Relaxed structures from a DFT study of these cases:
- the reaction Cu(py)* + pyridine(g) → Cu(py)2* (py = pyridine) at a top Cu atom (originally bonded to 3 Br) on CuBr(110)
- the reaction Cu(py)2* + Br* → Cu vacancy + CuBr(py)2(g) (py = pyridine) at a top Cu atom (originally bonded to 3 Br) on CuBr(110)
- the reaction Cu* + Br* → Cu vacancy + CuBr(g) at a top Cu atom (originally bonded to 3 Br) on CuBr(110)
- the reaction Cu* + Br* + 2 pyridine(g) → Cu vacancy + CuBr(py)2(g) (py = pyridine) at a top Cu atom (originally bonded to 3 Br) on CuBr(110)
- the vacancy left by removing a top Cu atom (originally bonded to 3 Br) and 1 Br on CuBr(110)
- the etch reaction CuBr(s) + 2 pyridine(g) → CuBr(py)2(g) (py = pyridine) of bulk CuBr (F-43m)
- a top Cu atom (originally bonded to 3 Br) carrying 1 py (py = pyridine) on CuBr(110)
- a top Cu atom (originally bonded to 3 Br) carrying 2 py (py = pyridine) on CuBr(110)

They can include metastable forms and reference structures, such as a clean host or a free molecule. Learned potentials proposed many of the starting structures, and made any amorphous part.

A slab (Br40C10Cu40H10N2), relaxed in r2SCAN+rVV10 with the first 32 atoms held:
102
Lattice="13.7545 0 0 -4.5849 12.9679 0 0 0 27.5" pbc="T T F"
Br 12.509 0.682 6.001
Br 8.112 4.188 6
Br 3.34 7.166 6
Br -1.058 10.672 6
Br 5.654 1.017 6.257
Br 0.927 4.056 6.256
Br 10.239 7.501 6.258
Br 5.511 10.54 6.257
Cu -0.863 2.715 7.127
Cu 6.324 3.15 7.13
Cu 3.722 9.199 7.128
Cu -2.846 9.634 7.13
Cu 1.683 6.084 7.401
Cu 8.579 6.111 7.401
Cu -0.591 12.595 7.401
Cu 6.267 12.568 7.402
Cu 2.363 3.638 8.086
Cu 11.112 6.285 8.086
Cu 6.948 10.123 8.087
Cu 1.942 12.769 8.086
Cu 13.3 0.206 8.176
Br 8.934 0.932 8.152
Br 2.099 0.992 8.151
Cu 8.824 3.6 8.175
Cu 4.132 6.69 8.175
Br -0.235 7.415 8.151
Br 6.684 7.476 8.151
Cu -0.346 10.084 8.175
Br 11.373 3.94 8.522
Br 4.661 4.174 8.522
Br 2.203 10.424 8.522
Br 9.246 10.658 8.523
Cu 7.988 6.407 9.841
Cu 10.26 0.074 9.92
Cu 1.123 6.525 9.887
Cu -1.167 12.958 9.868
Br 1.089 4.088 10.226
Br 10.258 7.331 10.226
Br 5.71 10.578 10.229
Br 5.695 0.805 10.267
Br 12.557 0.838 10.353
Br 7.99 4.025 10.379
Br 3.38 7.348 10.354
Br -1.208 10.553 10.372
Cu 5.676 3.209 10.692
Cu 12.58 3.269 10.716
Cu 10.234 9.733 10.724
Cu 3.463 9.791 10.746
Br 2.317 0.938 12.038
Br 6.948 7.289 12.023
Br -0.1 7.2 12.086
Br 9.267 0.608 12.197
Cu 6.353 9.718 12.341
Cu 6.91 0.66 12.4
Cu 1.835 3.483 12.418
Br 11.216 4.191 12.439
Br 4.34 4.273 12.385
Cu 11.125 6.777 12.389
Cu 0.036 0.424 12.514
Cu 8.667 2.846 12.538
Cu 4.607 6.914 12.496
Cu -0.256 9.598 12.459
Br 2.086 10.66 12.483
Br 8.975 10.713 12.484
Cu -0.576 2.935 13.18
Cu 6.192 2.958 13.199
Cu -2.926 9.311 13.178
Cu 3.968 9.332 13.217
Cu 8.648 6.393 13.422
Cu 1.399 5.962 13.464
Cu -0.85 12.698 13.488
Br 12.332 0.925 14.277
Br 7.933 4.254 14.309
Br 5.584 0.92 14.381
Br 3.198 7.273 14.373
Br -1.219 10.574 14.414
Br 1.095 3.929 14.632
Br 10.432 7.368 14.597
Br 5.824 10.052 14.6
Cu 6.811 12.086 15.942
H 10.504 1.863 16.25
H 0.218 0.26 16.487
N 8.487 11.371 16.538
N 5.165 12.919 16.464
C 9.642 1.289 16.568
H 7.786 9.431 16.615
H 4.213 11.102 16.698
C 8.636 10.067 16.832
C -4.221 12.191 16.76
C 4.102 12.172 16.819
C 8.501 1.911 17.043
H 8.469 2.99 17.096
C -3.024 11.745 17.286
C 2.928 12.724 17.294
C 7.414 1.135 17.416
C 9.804 9.551 17.365
H -2.214 12.449 17.429
H 2.102 12.073 17.548
H 9.868 8.492 17.575
C -2.881 10.401 17.6
H 6.503 1.596 17.776
H -1.95 10.021 18.003

A slab (Br40C10Cu40H10N2), relaxed in r2SCAN+rVV10 with the first 32 atoms held:
102
Lattice="13.7545 0 0 -4.5849 12.9679 0 0 0 27.5" pbc="T T F"
Br 12.509 0.682 6.001
Br 8.112 4.188 6
Br 3.34 7.166 6
Br -1.058 10.672 6
Br 5.654 1.017 6.257
Br 0.927 4.056 6.256
Br 10.239 7.501 6.258
Br 5.511 10.54 6.257
Cu -0.863 2.715 7.127
Cu 6.324 3.15 7.13
Cu 3.722 9.199 7.128
Cu -2.846 9.634 7.13
Cu 1.683 6.084 7.401
Cu 8.579 6.111 7.401
Cu -0.591 12.595 7.401
Cu 6.267 12.568 7.402
Cu 2.363 3.638 8.086
Cu 11.112 6.285 8.086
Cu 6.948 10.123 8.087
Cu 1.942 12.769 8.086
Cu 13.3 0.206 8.176
Br 8.934 0.932 8.152
Br 2.099 0.992 8.151
Cu 8.824 3.6 8.175
Cu 4.132 6.69 8.175
Br -0.235 7.415 8.151
Br 6.684 7.476 8.151
Cu -0.346 10.084 8.175
Br 11.373 3.94 8.522
Br 4.661 4.174 8.522
Br 2.203 10.424 8.522
Br 9.246 10.658 8.523
Cu 3.427 0.018 9.872
Cu 10.269 0.007 9.895
Cu 1.142 6.526 9.878
Cu 7.985 6.456 9.857
Br 1.127 4.088 10.242
Br 10.241 7.349 10.223
Br 5.7 0.831 10.261
Br 5.753 10.52 10.275
Br 12.572 0.821 10.363
Br 7.971 4.063 10.361
Br 3.397 7.344 10.353
Br -1.236 10.575 10.353
Cu -1.12 3.241 10.736
Cu 5.654 3.228 10.699
Cu 3.467 9.802 10.689
Cu 10.212 9.753 10.733
Br -0.149 7.236 12.02
Br 9.286 0.575 12.149
Br 2.344 0.933 12.065
Br 6.984 7.276 12.144
Cu 6.918 0.575 12.392
Cu 8.698 2.817 12.391
Cu 1.822 3.454 12.444
Br 11.245 4.211 12.405
Br 4.389 4.28 12.448
Cu 11.112 6.774 12.38
Cu -0.237 9.641 12.416
Br 2.069 10.723 12.389
Cu 4.639 6.945 12.52
Cu 6.422 9.676 12.459
Br 8.946 10.693 12.505
Cu 0.035 0.563 12.561
Cu 6.252 2.911 13.163
Cu -2.93 9.332 13.19
Cu 3.955 9.363 13.163
Cu -0.59 2.985 13.265
Cu 1.257 5.889 13.366
Cu 8.698 6.243 13.48
Cu -0.779 12.714 13.506
Br 3.016 7.368 14.195
Br 8.081 4.076 14.318
Br 5.658 0.911 14.42
Br 12.405 0.994 14.37
Br -1.189 10.57 14.394
Br 5.582 10.465 14.534
Br 10.444 7.37 14.592
Br 1.169 3.956 14.681
H 6.609 6.096 15.322
H 7.96 11.45 15.484
H 5.142 4.183 15.852
C 5.782 6.211 16.011
Cu 6.796 8.852 16.104
C 8.69 10.988 16.135
H -3.758 12.666 16.127
C 4.957 5.144 16.315
N 5.611 7.44 16.532
N 8.42 9.737 16.549
C -3.916 11.665 16.506
C 3.903 5.341 17.195
C -3.002 11.033 17.334
H 3.232 4.528 17.443
C 4.579 7.627 17.377
C 9.315 9.127 17.35
H -2.087 11.531 17.629
C 3.715 6.608 17.732
H 9.072 8.117 17.653
H 4.455 8.631 17.762
C -3.271 9.739 17.761
H 2.898 6.817 18.409
H -2.582 9.199 18.397

A slab (Br40C10Cu40H10N2), relaxed in r2SCAN+rVV10 with the first 32 atoms held:
102
Lattice="13.7545 0 0 -4.5849 12.9679 0 0 0 27.5" pbc="T T F"
Br 12.509 0.682 6.001
Br 8.112 4.188 6
Br 3.34 7.166 6
Br -1.058 10.672 6
Br 5.654 1.017 6.257
Br 0.927 4.056 6.256
Br 10.239 7.501 6.258
Br 5.511 10.54 6.257
Cu -0.863 2.715 7.127
Cu 6.324 3.15 7.13
Cu 3.722 9.199 7.128
Cu -2.846 9.634 7.13
Cu 1.683 6.084 7.401
Cu 8.579 6.111 7.401
Cu -0.591 12.595 7.401
Cu 6.267 12.568 7.402
Cu 2.363 3.638 8.086
Cu 11.112 6.285 8.086
Cu 6.948 10.123 8.087
Cu 1.942 12.769 8.086
Cu 13.3 0.206 8.176
Br 8.934 0.932 8.152
Br 2.099 0.992 8.151
Cu 8.824 3.6 8.175
Cu 4.132 6.69 8.175
Br -0.235 7.415 8.151
Br 6.684 7.476 8.151
Cu -0.346 10.084 8.175
Br 11.373 3.94 8.522
Br 4.661 4.174 8.522
Br 2.203 10.424 8.522
Br 9.246 10.658 8.523
Cu 10.278 0.042 9.894
Cu 7.994 6.437 9.85
Cu 1.127 6.527 9.886
Cu -1.17 12.962 9.872
Br 1.093 4.089 10.226
Br 10.264 7.339 10.226
Br 5.693 0.818 10.257
Br 5.733 10.561 10.254
Br 12.565 0.829 10.361
Br 7.983 4.049 10.374
Br 3.385 7.349 10.354
Br -1.226 10.556 10.362
Cu 5.671 3.217 10.693
Cu 12.592 3.258 10.719
Cu 10.211 9.742 10.735
Cu 3.476 9.793 10.735
Br 2.302 0.942 12.033
Br -0.092 7.206 12.078
Br 6.96 7.322 12.051
Br 9.284 0.629 12.167
Cu 6.93 0.671 12.379
Cu 1.838 3.495 12.42
Br 11.22 4.172 12.437
Br 4.345 4.288 12.388
Cu 11.137 6.754 12.375
Cu -0.24 9.612 12.427
Cu 6.331 9.73 12.423
Br 2.075 10.685 12.441
Cu 0.014 0.43 12.534
Cu 8.657 2.862 12.517
Cu 4.618 6.951 12.499
Br 8.964 10.708 12.51
Cu -0.573 2.935 13.192
Cu 6.184 2.953 13.197
Cu -2.946 9.295 13.187
Cu 3.928 9.342 13.219
Cu 8.652 6.367 13.425
Cu 1.413 5.989 13.464
Cu -0.892 12.648 13.454
Br 5.556 0.891 14.335
Br 7.929 4.235 14.319
Br 12.41 0.932 14.372
Br 3.213 7.295 14.379
Br -1.21 10.535 14.402
Br 1.103 3.957 14.627
Br 10.453 7.331 14.582
Br 5.699 10.272 14.616
H 9.188 0.393 15.085
Cu 7.049 12.01 15.962
C 9.223 0.604 16.149
H 7.5 1.862 16.159
H -4.02 12.912 16.399
N 8.678 11.14 16.471
H 7.809 9.271 16.558
C -3.975 11.876 16.715
N 10.229 0.033 16.833
C 8.286 1.422 16.756
C 8.7 9.837 16.803
C -2.849 11.351 17.322
C 9.791 9.244 17.416
H -1.988 11.985 17.484
H 9.756 8.19 17.657
C -2.841 10.012 17.689
C 8.378 1.662 18.119
C 10.31 0.262 18.155
H -1.969 9.571 18.155
H 7.659 2.302 18.615
H 6.548 12.75 18.67
C 9.41 1.065 18.831
H 9.525 1.218 19.896

A slab (Br40C10Cu40H10N2), relaxed in r2SCAN+rVV10 with the first 32 atoms held:
102
Lattice="13.7545 0 0 -4.5849 12.9679 0 0 0 27.5" pbc="T T F"
Br 12.509 0.682 6.001
Br 8.112 4.188 6
Br 3.34 7.166 6
Br -1.058 10.672 6
Br 5.654 1.017 6.257
Br 0.927 4.056 6.256
Br 10.239 7.501 6.258
Br 5.511 10.54 6.257
Cu -0.863 2.715 7.127
Cu 6.324 3.15 7.13
Cu 3.722 9.199 7.128
Cu -2.846 9.634 7.13
Cu 1.683 6.084 7.401
Cu 8.579 6.111 7.401
Cu -0.591 12.595 7.401
Cu 6.267 12.568 7.402
Cu 2.363 3.638 8.086
Cu 11.112 6.285 8.086
Cu 6.948 10.123 8.087
Cu 1.942 12.769 8.086
Cu 13.3 0.206 8.176
Br 8.934 0.932 8.152
Br 2.099 0.992 8.151
Cu 8.824 3.6 8.175
Cu 4.132 6.69 8.175
Br -0.235 7.415 8.151
Br 6.684 7.476 8.151
Cu -0.346 10.084 8.175
Br 11.373 3.94 8.522
Br 4.661 4.174 8.522
Br 2.203 10.424 8.522
Br 9.246 10.658 8.523
Cu 7.929 6.386 9.849
Cu 3.447 0.036 9.861
Cu 1.135 6.504 9.856
Cu 5.585 12.83 9.884
Br 1.108 4.083 10.235
Br 10.189 7.3 10.235
Br 5.713 0.85 10.266
Br 3.346 7.424 10.324
Br 12.534 0.791 10.354
Br 7.981 4.027 10.371
Br 5.851 10.483 10.354
Br -1.203 10.587 10.351
Cu 5.674 3.254 10.735
Cu 10.292 9.676 10.674
Cu 3.552 9.947 10.672
Cu -1.099 3.166 10.808
Br 6.602 7.106 12.027
Br -0.021 7.274 12.033
Br 2.386 0.909 12.064
Br 9.31 0.664 12.161
Cu -2.423 6.869 12.312
Br 2.057 10.767 12.344
Cu 6.967 0.818 12.39
Br 11.237 4.274 12.373
Cu -0.219 9.7 12.438
Cu 0.045 0.85 12.475
Cu 8.789 2.918 12.526
Cu 1.624 3.37 12.456
Br 4.276 4.202 12.463
Cu 4.004 6.705 12.53
Br 9.138 10.68 12.5
Cu 7.294 9.216 12.875
Cu -2.698 9.338 13.143
Cu 6.325 3.104 13.233
Cu 3.735 9.324 13.2
Cu -0.749 3.057 13.392
Cu 1.423 5.962 13.41
Cu 8.287 6.883 13.635
Cu -0.74 12.728 13.558
Br 8.09 4.353 14.285
Br 5.643 10.252 14.293
Br 5.669 1.028 14.394
Br 12.496 0.952 14.403
Br 10.416 7.358 14.46
Br 2.959 7.465 14.517
Br -1.095 10.594 14.485
H 5.668 5.886 14.594
Br 1.11 4.01 14.684
H 8.032 11.276 15.335
Cu 7.01 8.495 15.378
C 5.588 5.931 15.671
H 4.52 4.09 15.831
C 8.695 10.791 16.041
N 6.137 7.002 16.263
N 8.463 9.492 16.286
C 4.942 4.927 16.373
H -3.885 12.535 16.378
C -4.028 11.494 16.64
C 9.262 8.863 17.165
H 9.056 7.811 17.329
C -3.203 10.836 17.539
C 6.032 7.098 17.604
C 4.841 5.032 17.75
C 10.308 9.496 17.812
H -2.376 11.353 18.011
H 6.474 7.98 18.053
H 4.34 4.266 18.327
C 5.395 6.145 18.375
H -2.827 8.937 18.501
H 5.338 6.278 19.447

A slab (Br40C10Cu40H10N2), relaxed in r2SCAN+rVV10 with the first 32 atoms held:
102
Lattice="13.7545 0 0 -4.5849 12.9679 0 0 0 27.5" pbc="T T F"
Br 12.509 0.682 6.001
Br 8.112 4.188 6
Br 3.34 7.166 6
Br -1.058 10.672 6
Br 5.654 1.017 6.257
Br 0.927 4.056 6.256
Br 10.239 7.501 6.258
Br 5.511 10.54 6.257
Cu -0.863 2.715 7.127
Cu 6.324 3.15 7.13
Cu 3.722 9.199 7.128
Cu -2.846 9.634 7.13
Cu 1.683 6.084 7.401
Cu 8.579 6.111 7.401
Cu -0.591 12.595 7.401
Cu 6.267 12.568 7.402
Cu 2.363 3.638 8.086
Cu 11.112 6.285 8.086
Cu 6.948 10.123 8.087
Cu 1.942 12.769 8.086
Cu 13.3 0.206 8.176
Br 8.934 0.932 8.152
Br 2.099 0.992 8.151
Cu 8.824 3.6 8.175
Cu 4.132 6.69 8.175
Br -0.235 7.415 8.151
Br 6.684 7.476 8.151
Cu -0.346 10.084 8.175
Br 11.373 3.94 8.522
Br 4.661 4.174 8.522
Br 2.203 10.424 8.522
Br 9.246 10.658 8.523
Cu 7.92 6.325 9.816
Cu 1.076 6.541 9.92
Cu 5.598 12.818 9.869
Cu -1.171 12.922 9.851
Br 10.161 7.323 10.228
Br 5.693 0.787 10.27
Br 12.536 0.816 10.346
Br 1.153 4.101 10.253
Br 3.342 7.365 10.334
Br 5.859 10.476 10.342
Br 7.963 3.982 10.364
Br -1.197 10.522 10.383
Cu 10.233 9.694 10.649
Cu 5.648 3.179 10.708
Cu 3.587 9.824 10.658
Cu -1.051 3.21 10.781
Br 6.772 7.127 12.032
Br -0.205 7.314 12.049
Br 2.415 0.888 12.075
Br 9.308 0.608 12.151
Br 11.185 4.263 12.312
Cu 6.961 0.645 12.41
Cu 0.105 1.228 12.434
Br 4.32 4.206 12.435
Cu 11.047 6.79 12.364
Br 2.251 10.751 12.425
Br 9.144 10.845 12.419
Cu 8.676 2.806 12.535
Cu 1.805 3.384 12.477
Cu 4.397 6.753 12.495
Cu 0.015 9.939 12.476
Cu 7.564 9.171 13.002
Cu 6.23 2.919 13.234
Cu 3.953 9.22 13.24
Cu 0.916 5.698 13.337
Cu -0.561 3.495 13.363
Cu 10.102 8.969 13.501
Cu -0.794 12.395 13.491
Cu 8.593 6.822 13.575
Br 12.394 1.314 14.234
Br 7.978 4.318 14.197
Br 2.828 7.294 14.191
Br 5.536 0.838 14.333
Br -1.445 10.304 14.313
Br 5.846 10.059 14.425
Br 1.339 3.948 14.82
Br 10.676 7.007 14.75
H 5.403 7.412 15.191
H 8.194 11.628 15.25
Cu 8.034 8.662 15.477
C 5.909 6.751 15.882
C 8.983 11.373 15.947
H 4.252 5.435 16.118
H 0.433 0.419 16.229
N 7.181 7.069 16.179
N 9.147 10.067 16.221
C 5.27 5.647 16.419
C -3.976 12.357 16.51
C 7.845 6.276 17.041
C 10.121 9.72 17.085
H 8.877 6.541 17.239
C 5.959 4.838 17.309
H 10.241 8.66 17.269
C -2.973 11.99 17.394
C 7.27 5.167 17.63
H 5.49 3.959 17.734
C -2.806 10.644 17.691
H -2.326 12.738 17.835
H 7.856 4.561 18.308
H -2.031 10.304 18.365

A slab (Br40C10Cu40H10N2), relaxed in r2SCAN+rVV10 with the first 32 atoms held:
102
Lattice="13.7545 0 0 -4.5849 12.9679 0 0 0 27.5" pbc="T T F"
Br 12.509 0.682 6.001
Br 8.112 4.188 6
Br 3.34 7.166 6
Br -1.058 10.672 6
Br 5.654 1.017 6.257
Br 0.927 4.056 6.256
Br 10.239 7.501 6.258
Br 5.511 10.54 6.257
Cu -0.863 2.715 7.127
Cu 6.324 3.15 7.13
Cu 3.722 9.199 7.128
Cu -2.846 9.634 7.13
Cu 1.683 6.084 7.401
Cu 8.579 6.111 7.401
Cu -0.591 12.595 7.401
Cu 6.267 12.568 7.402
Cu 2.363 3.638 8.086
Cu 11.112 6.285 8.086
Cu 6.948 10.123 8.087
Cu 1.942 12.769 8.086
Cu 13.3 0.206 8.176
Br 8.934 0.932 8.152
Br 2.099 0.992 8.151
Cu 8.824 3.6 8.175
Cu 4.132 6.69 8.175
Br -0.235 7.415 8.151
Br 6.684 7.476 8.151
Cu -0.346 10.084 8.175
Br 11.373 3.94 8.522
Br 4.661 4.174 8.522
Br 2.203 10.424 8.522
Br 9.246 10.658 8.523
Cu 10.287 0.077 9.903
Cu 7.944 6.4 9.852
Cu 1.077 6.546 9.924
Cu -1.176 12.911 9.851
Br 10.197 7.336 10.218
Br 5.713 10.571 10.225
Br 5.69 0.796 10.263
Br 1.165 4.105 10.255
Br 3.366 7.329 10.343
Br 12.603 0.796 10.379
Br 7.959 4.028 10.358
Br -1.226 10.52 10.388
Cu 5.658 3.188 10.715
Cu 3.487 9.736 10.736
Cu 10.204 9.731 10.695
Cu -1.028 3.206 10.788
Br -0.193 7.328 12.043
Br 2.435 0.904 12.077
Br 6.905 7.253 12.1
Br 9.317 0.623 12.165
Br 11.199 4.26 12.297
Cu 6.956 0.665 12.39
Br 4.347 4.254 12.431
Cu 11.035 6.784 12.371
Cu 6.386 9.742 12.356
Cu 0.162 1.227 12.531
Cu 8.664 2.83 12.491
Cu 1.836 3.405 12.485
Cu 4.56 6.849 12.511
Cu 0.02 9.944 12.485
Br 8.869 10.578 12.454
Br 2.246 10.777 12.48
Cu 6.221 2.936 13.232
Cu 4.054 9.269 13.232
Cu 0.939 5.725 13.327
Cu -0.538 3.522 13.362
Cu 10.06 8.891 13.543
Cu -0.755 12.418 13.503
Cu 8.671 6.738 13.627
Br 2.881 7.322 14.134
Br 12.383 1.347 14.249
Br 7.996 4.291 14.21
Br 5.561 0.856 14.345
Br -1.509 10.341 14.257
Br 5.84 10.123 14.631
Br 1.355 3.987 14.822
Br 10.763 6.979 14.775
H 5.423 7.407 15.133
H 8.258 11.681 15.196
Cu 8.015 8.726 15.466
C 5.937 6.763 15.833
C 9.031 11.415 15.906
H 4.282 5.456 16.119
N 7.212 7.091 16.108
H 0.503 0.452 16.206
N 9.175 10.105 16.175
C 5.303 5.675 16.405
C -3.924 12.386 16.485
C 7.884 6.32 16.987
C 10.13 9.743 17.054
H 8.918 6.588 17.163
H 10.237 8.681 17.233
C 5.999 4.893 17.314
C -2.943 12.003 17.386
C 7.312 5.231 17.613
C -2.798 10.654 17.68
H 5.534 4.028 17.771
H -2.294 12.74 17.844
H 7.903 4.643 18.303
H -2.04 10.3 18.366

A molecule (BrC10CuH10N2), relaxed in r2SCAN+rVV10:
24
BrC10CuH10N2
Cu -0.352 0.59 -0.689
Br -1.227 2.013 -2.333
N -0.826 -1.239 -1.033
C -0.047 -2.295 -0.737
C -0.397 -3.597 -1.048
C -1.611 -3.835 -1.679
C -2.422 -2.75 -1.984
C -1.996 -1.474 -1.659
H 0.886 -2.069 -0.235
H 0.273 -4.407 -0.793
H -1.916 -4.843 -1.93
H -3.373 -2.881 -2.484
H -2.567 -0.589 -1.915
N 0.631 1.578 0.632
C 0.708 1.234 1.931
C 1.375 1.997 2.872
C 2.011 3.162 2.465
C 1.939 3.522 1.126
C 1.237 2.718 0.246
H 0.21 0.312 2.206
H 1.396 1.675 3.905
H 2.547 3.777 3.177
H 2.409 4.425 0.76
H 1.11 2.974 -0.8
